Computed values

Within rev-vdW-DF2, the elementary step cyclo[CCH(O)CH2CH2CCHCH2CH2]* → cyclo[CCCH2CH2CCH(O)CH2CH2]* + H* on the Ir(100) surface (remark: not checked against measurements) is found to have a reaction energy at infinite separation of the adsorbed species of -0.48 eV. The reaction O-Pd(acac)* + N2H4 → O-Pd(NHNH2)* + Hacac (co-reactant's ligand exchange; following O-H* + Pd(acac)2 → O-Pd(acac)* + Hacac; the grafted Pd is bonded to one O and one OH of the surface) on α-cristobalite SiO2(101) with 4.9 single silanols per nm² (1.63 nm² cell) was studied in HSE06-D3(BJ)//r2SCAN+rVV10 (remark: not checked against measurements; its electronic state is in doubt), where its final-state energy with the by-product desorbed, referenced to the isolated reactants equals 1.06 eV and its energy of desorption of the volatile reaction product equals 1.17 eV. Within RPBE//r2SCAN+rVV10, the etch step (*Ge)SiCl3 + *Ge-Cl → *Ge + *Ge + SiCl4(g) (SiCl4 leaving, with a neighbour's Cl; once the site has reacted with 2 Cl2) on Cl-terminated Si0.5Ge0.5(100)-(2×1) with one Cl per dimer atom (at the Si that starts bonded to Cl at 2.07, Cl at 2.07, Cl at 2.08, Cl at 2.68 and Ge at 2.55 Å, whose 2.55 Å bond breaks, 1.22 nm² cell) (remark: r2SCAN+rVV10 missed its lab check on desorption; includes the strain of a crowded layer; may include the relief of strain in an etched pit; one random arrangement of the alloy) is found to have a rxn energy (to sep. products) of -4.05 eV and an E_des of the gaseous product of -0.17 eV. Within optB88-vdW//rev-vdW-DF2, the reaction CH3CH2OH* → CH2CH2OH* + H* on Ru(0001) precovered with 9.8 CO per nm² (1.02 nm² cell) (remark: not checked against measurements) is found to have a reaction energy at infinite separation of the adsorbed species of 0.20 eV.